Simulation summary

At the r2SCAN meta-GGA level, RhSc2 [#227] shows a nearest neighbours (Sc–Rh) of 2.71 Å.

According to r2SCAN meta-GGA, Ga4La2RhZn3 [#115] has a nearest neighbours (Rh–Ga) of 2.51 Å, a nearest neighbours (Zn–Ga) of 2.51 Å and a nearest neighbours (La–Zn) of 3.29 Å.